| Crystal | Space group | System | Theory | Remark | Result |
|---|---|---|---|---|---|
| gallium(III) nitride | - | H_{i}–S_{N}, net magnetization 0 μB (q = +2), 1 μB (q = +1) | DD-r2SCAN | one charge is never the lowest (negative U); the pair isn't bound at some charges; such barriers missed their lab check, and real ones can be far lower | hole capture barrier Eb (classical, CCD, initial charge state q = +1) 1.85 eV |
| titanium mononitride | Fm-3m | substitutional Ni on the Ti site at the coherent (111) twin boundary with the mirror plane on the cation layer | RPBE on r2SCAN geometries | not checked against measurements | segregation energy at the site closest to the fault plane (negative = bound) -0.168 eV; segregation energy to the near-fault site favored by r2SCAN, though not by this method, with negative values indicating binding -0.003 eV |
| monoclinic HfO2 | P21/c | Ti on Hf's site next to Y on Hf's site, charge 0, spin 1/2, about C1 symmetry, nucleus: Ti with 6 O at 1.84 to 2.15 Å, part of the defect, 2.79 Å from the atom with the most spin | r2SCAN on HSE06 geometries | a lower, rearranged state exists | net spin within the atom's Voronoi cell -0.020 electrons |
| amorphous In-Ga-Zn oxide (In:Ga:Zn = 1:1:2) | - | O atom (bonded to 1 In, 1 Ga and 1 Zn; 3.09 Å from the defect) at an O vacancy (charge 0; the missing O was bonded to 2 In and 1 Ga; nearest metals Ga at 1.5 Å, In at 1.7 Å, In at 2.2 Å, Ga at 3.3 Å and Ga at 3.5 Å) | LAK on r2SCAN geometries | such values missed their lab check; a learned potential made the glass | ¹⁷O QCC (C_Q) 4.67 MHz |
| ordered Hf0.5Zr0.5O2 | Pc | O_{i}–W_{Hf}, polar orthorhombic phase, Hf and Zr in alternate (001) planes, charge +1, spin 1/2, about C1 symmetry, nucleus: W with 7 O at 1.91 to 2.10 Å, part of the defect, 1.95 Å from the atom with the most spin | PBEsol on HSE06 geometries | transition-metal guests' couplings missed their lab check; this charge is never the stable one; the PAW potential made test molecules' isotropic parts too large; the isotropic part lacks core polarization | A_iso(¹⁸³W) -26.8 MHz |
| Cl diffusion toward the bulk at the tetragonal WSi2(112) surface with Si termination | - | Cl at 1.2 atoms/nm², initial state the most stable surface site, final state the most stable site 2.15–4.3 Å beneath the surface | BEEF-vdW on rescaled rev-vdW-DF2 geometries | not checked against measurements; the saddle leads to a state with a displaced host atom | Ea (overall, without ZPE) 10.26 eV |
| C-type (bixbyite) In2O3(111) without adsorbates | - | surface O atom (bonded to O and 2 In; 0.2 Å below the adsorbate-free surface's top heavy atom) beside reacted F2 (split into 2 × F (on In)), coverage 0.56 × 10¹⁴ cm⁻² | r2SCAN ΔSCF on r2SCAN+rVV10 geometries | its lab check passed, but had no case like this; other products may be lower; less sure, as electrons probably drifted into a level that the hole pulls down | O 1s BE (vs. E_vac of the adsorbate-free surface, one-point calibration to experiment) 537.04 eV; O 1s BE shift from the substrate signal 2.10 eV; ΔBE_final(O 1s) vs. substrate peak 0.42 eV |
| amorphous phase of Hf2Si2O5N2 | - | reaction Si-N + HCl → Si-Cl + H-N of one molecule with one Si-N bond, lowest value found among bonds of this type | r2SCAN+rVV10 | this method missed its lab check on reaction energies; a learned potential made the glass; the search is unsure in glasses with a metal | E(product) − E(empty glass) − E(free molecule) -1.18 eV |
| amorphous In-Zn mixed oxide with a molar In-to-Zn ratio of 2:1 | - | In atom (bonded to 6 O; 2.90 Å from the defect) at interstitial H (charge +1; as a hydroxyl; nearest metals In at 2.6 Å, In at 2.7 Å, In at 2.7 Å, Zn at 2.8 Å and In at 2.9 Å) | LAK on r2SCAN geometries | such values missed their lab check, which had only other elements; a learned potential made the glass; includes a lasting rearrangement of the glass | C_Q(¹¹⁵In) -83 MHz |
| monoclinic zirconium oxide | P2_1/c | Ga_{Zr}–F_{O}, charge +1, spin 1/2, on the O site with 3 Zr at a mean 2.09 Å, about C1 symmetry, nucleus: Ga with 5 O at 1.90 to 2.12 Å, part of the defect, 2.12 Å from the atom with the most spin | DD-PBE0 on HSE06 geometries | a lower, rearranged state exists; the isotropic part lacks core polarization | ⁶⁹Ga isotropic hyperfine coupling -53.1 MHz; axial hyperfine coupling constant b of ⁶⁹Ga (with A∥ = a + 2b) -0.79 MHz |
| amorphous La2O3 film on amorphous HfO2 | - | O atom (bonded to 4 La at 2.30 to 3.02 Å; 2.8 Å from the defect's centre; 3.0 Å into the amorphous La2O3 from the interface) at an O vacancy (charge 0; 3.5 Å into the amorphous La2O3 from the interface) in a stack | r2SCAN ΔSCF on HSE06 geometries | atoms' shifts narrowly missed their lab check; one small model of the interface; includes a wider rearrangement of the stack; atoms move off their sites; the atoms were relaxed in a higher electronic state | O 1s CLS vs. the same atom with the defect absent -0.26 eV |
| amorphous In-Ga mixed oxide with a molar In-to-Ga ratio of 3:1 | - | O atom (bonded to 1 In and 2 Ga; 2.85 Å from the defect) at an O vacancy holding two H (charge +2; as one H on metal and a hydroxyl; the missing O was bonded to 2 In and 2 Ga; nearest metals Ga at 1.8 Å, In at 2.4 Å, Ga at 2.4 Å, In at 2.4 Å and Ga at 3.4 Å) | DFT-r2SCAN | such values missed their lab check; a learned potential made the glass | ¹⁷O QCC (C_Q) 3.39 MHz; asymmetry parameter of the nuclear quadrupole interaction 0.35 |
| amorphous InGaZnO_x (In/Ga/Zn molar ratio 4/2/3) | - | O atom (bonded to 2 In and 1 Zn; 3.05 Å from the defect) at an O vacancy (charge +2; the missing O was bonded to 4 In; nearest metals In at 2.3 Å, In at 2.5 Å, In at 2.6 Å, Zn at 3.2 Å and In at 3.4 Å) | LAK on r2SCAN geometries | such values missed their lab check; a learned potential made the glass | ¹⁷O QCC (C_Q) -4.04 MHz |
| solid Cu(tfac)2 | - | molecular crystal, space group P-1, 1 formula unit per primitive cell | rev-vdW-DF2 | this method missed its lab check on differences between like compounds; melting and decomposition are ignored; this method overstates metal-organics' vapor pressures, on average over tenfold; a very soft mode may overstate the entropy and pressure; this functional's sublimation energies depend on the pseudopotentials | vapour pressure at 75 °C expressed as log₁₀(p/Pa) 0.1 |
| α-cristobalite SiO2(101) surface with 2.4 OSi(CH3)3 and 2.4 OH groups per nm² | - | B atom (in BH3; bonded to 3 H, and to C and Si of the surface) of reacted BH3 (turned into CH6B (with CH3 from the slab, on Si)), coverage 0.61 × 10¹⁴ cm⁻² | PBEsol ΔSCF on r2SCAN+rVV10 geometries | not checked against measurements; one of several forms of this termination; other products may be lower | ΔEB(B 1s) relative to B bound to 3 H in BH3(g) -3.94 eV |
| the reaction Si3H8* → SiH3SiH2* + SiH3* on Co/Si-terminated CoSi(100) precovered with 3.2 Me-amd per nm² | - | 1.56 nm² cell, Me-amd: N,N'-dimethylacetamidinate | r2SCAN+rVV10//rev-vdW-DF2 | the same calculation in rev-vdW-DF2 missed its lab check on clean surfaces' barriers; the layer has a lower arrangement that the search missed; the barrier may be far too high, as the path may not begin at the reactant's lowest pose; the barrier may be too low, as DFT didn't follow the whole path; the slab's lower magnetic state isn't used; the clean surface's cell may differ in width | ΔΔE_TS (covered − clean, each vs. gas phase) 3.84 eV |
| Cu impurity in a Σ7 [-111](321) symmetric tilt boundary of FCC Ir | - | substitutional at Ir site, 1.21 solute atoms/nm² | PBEsol + spin-orbit coupling + Landauer transport | the same calculation in r2SCAN missed its lab check on pure metals' clean boundaries; may not be converged | additional specific resistance due to the solute 0.061 fΩ m²; AR 0.804 fΩ m²; mean electron reflectance 60.6 %; areal Landauer conductance 0.7534 ×10¹⁵ S/m² |
| the reaction HCOOH* → COOH* + H* on Mo(321) precovered with 2.7 CH2CHCH2 per nm² | - | 1.11 nm² cell | rev-vdW-DF2 | the barrier may be too high, as the path starts above the reactants' lowest state | TS C···H distance (bond cleavage) 1.42 angstrom; magnitude of the imaginary vibrational wavenumber at the saddle point, slab kept rigid 530 cm-1; net Bader charge of the adsorbate at the transition state -0.95 e; zero-point energy correction to the forward activation energy -0.09 eV |
| a-InGaZnO4 at a low density of 5.24 g/cm³ | - | O atom (bonded to 2 Ga and 1 Zn; 3.05 Å from the defect) at an O vacancy (charge 0; the missing O was bonded to 2 Ga and 1 Zn; nearest metals Ga at 1.3 Å, Ga at 1.5 Å, Zn at 3.1 Å, Ga at 3.9 Å and In at 3.9 Å) | LAK on r2SCAN geometries | such values missed their lab check; a learned potential made the glass | ¹⁷O QCC (C_Q) 4.95 MHz |
| corundum (aluminium oxide) | - | Mg_{Al}–Mg_{Al}, charge +1, spin 3/2, about C1 symmetry, nucleus: Mg with 6 O at 1.94 to 2.18 Å, part of the defect, 1.99 Å from the atom with the most spin | DFT-HSE06 | the ground state is unsure; the isotropic part lacks core polarization | ²⁵Mg HFC principal component Aii (smallest in magnitude) 1.46 MHz; principal value of A(²⁵Mg) with the second-largest magnitude 2.23 MHz; largest-magnitude ²⁵Mg A-tensor eigenvalue 2.57 MHz |
| ZrSiO4 | I41/amd | La on Zr's site, charge +1, spin 1, about C1 symmetry, nucleus: O with 1 Si at 1.66 Å and 2 Zr at 2.23 to 2.29 Å, 5.67 Å from the atom with the most spin | PBEsol on HSE06 geometries | the defect's images may have set the spin's place; the sign means little, as η is near 1 | oxygen-17 quadrupole coupling constant (QCC) -2.05 MHz |
| bare Co(0001) | - | ordered monolayer of the phosphonic acid C7H9O3P (R-PO(OH)2 → RPO3H* + ½ H2, R = benzyl), 3.17 molecules per nm², 1 per cell | BEEF-vdW on rev-vdW-DF2 geometries | not checked against measurements | SAM formation energy per molecule vs the unfunctionalized surface and gas-phase precursor (negative if exothermic) -1.45 eV; Φ_bare 5.14 eV |
| outward O diffusion at the mixed Si/Ti-terminated (131) surface of C54-TiSi2 | - | axes a < b < c, the most weakly bound atom of an adsorbed layer of 9.5 O atoms/nm² (7 per cell), with the others left on the surface, from its most stable site up to 2.15 Å deep to that on the surface | rev-vdW-DF2 + harmonic transition-state theory | not checked against measurements | log₁₀[k(200 °C)/s⁻¹] 5.2; log₁₀[k(300 °C)/s⁻¹] 6.5; log₁₀[k(400 °C)/s⁻¹] 7.5 |
| hafnon (hafnium orthosilicate) | - | Co_{Hf}, net magnetization 6 μB (q = +1), 5 μB (q = 0) | HSE06 + one-dimensional multiphonon theory | the same atoms are lower as another defect; the spin is unsure; the carrier changes its orbital on the way; a real capture probably passes through an excited state; from an extrapolated curve; such values missed their lab check badly, and real capture can be far faster | hole-capture cross section of the 0 charge state at room temperature, direct multiphonon process 6.4e-16 cm²; hole-capture cross section of the 0 charge state at 150 K, direct multiphonon process 1.2e-16 cm²; hole-capture cross section of the 0 charge state at 450 K, direct multiphonon process 1.5e-15 cm²; hole capture coefficient Cp at room temperature by direct multiphonon capture, initial charge state 0 3.9e-09 cm³/s; apparent activation energy Eσ for hole capture at charge 0, from the cross-section near 300 K 0.06 eV |
| gas-phase formation of WH4Cl2 and HCl from WH3Cl3 and H2 by protonolysis | - | - | r2SCAN-D4//ωB97X-D3(BJ) | the same calculation in ωB97M-V missed its lab check on transition metals' reaction enthalpies | ΔH of reaction at 298 K 107.0 kJ mol⁻¹ |
| zinc-blende BP | F-43m | Sr on B's site | DD-RSH-CAM | not converged with the cell's size; unreliable, as a larger cell changes the relaxation energy greatly; this method missed its lab check on levels | dFC (hole capture, initial charge state -1) 0.17 eV; average phonon energy for hole capture in charge state -1 53 meV |
| zinc-blende GaSb | F-43m | interstitial Zn, neutral | PBEsol (partly with r2SCAN force constants) + T-matrix and Boltzmann transport | the same calculation in r2SCAN missed its lab check; from a small supercell, whose images affect the defect strongly; the host's gap nearly or wholly closes in this functional | phonon thermal conductivity at room temperature and a defect density of 1 × 10¹⁷ cm⁻³ 29.9 W/m-K; lattice thermal conductivity κL (300 K, 1e18 defects/cm³) 29.1 W/m-K; phonon thermal conductivity at room temperature and a defect density of 1 × 10¹⁹ cm⁻³ 24.5 W/m-K; phononic thermal conductivity at room temperature with 1 × 10²⁰ defects per cubic centimeter 14.8 W/m-K; phononic thermal conductivity at room temperature with 1 × 10²¹ defects per cubic centimetre 6.77 W/m-K |
| an adlayer of NH on Rh(100) | - | 1.16 nm² cell | r2SCAN+rVV10//rev-vdW-DF2 | the surface itself rearranges | adlayer formation energy per adsorbate at 12.0/nm², with gaseous NH3 and H2 as reference states 0.25 eV; adlayer formation energy per adsorbate at 13.8/nm², with gaseous NH3 and H2 as reference states 0.32 eV |
| In_Hf near the a-HfO2/a-In2O3 interface | - | z = 5.4 Å into a-HfO2 (z = 0 at interface 1), bonding neighbors: 7 O | DFT-HSE06 | one site in one model | spin-only total magnetic moment of the supercell, charge state +1 0.00 μB; nearest-neighbour distance of the In atom (In–O), q = +1 2.101 angstrom; intrinsic atomic orbital (IAO) partial charge of In in charge state +1 1.19 e |
| In on P's site near the interface of Al2O3 on In-terminated InP(001) | - | 7.8 Å into the InP from interface 2, the lower cation-terminated (001) face of InP against Al2O3, at a site bonded to 4 In | DFT-HSE06 | one site in one model; a metastable level; includes a wider rearrangement of the stack; its depth differs with its charge; this method missed its lab check | Fermi level position above the InP VBM where the stable charge state changes between +4 and +3 0.27 eV; EC − Et (+4/+3, InP) 1.05 eV; E(+4/+3) − EV, with EV of amorphous Al2O3 1.51 eV; conduction band minimum of amorphous Al2O3 minus the (+4/+3) charge transition level 3.93 eV |
| gas-phase dissociation TiH(iPr)3 → TiH(iPr)2 + iPr | - | - | ωB97M-V//ωB97X-D3(BJ) | not checked against measurements | ΔE_diss(0 K) 2.25 eV |
| S-substituted GaP (F-43m, 3.12% S occupancy on the P site, 7.7×10²⁰ cm⁻³) | - | neutral dopants in a periodic supercell, undoped r2SCAN lattice parameters, without SOC | TASK on r2SCAN geometries | the same calculation in HSE06 missed its lab check | theoretical doping-induced band gap change between the host-like band edges 0.002 eV |